Simulation summary

Q: What does rVV10 give for In2B4N5P [#156] (remark: doubtful)?
A: The density of electronic states g(E) within roughly 0.4 eV on either side of the Fermi level is 0.243 states/eV per atom.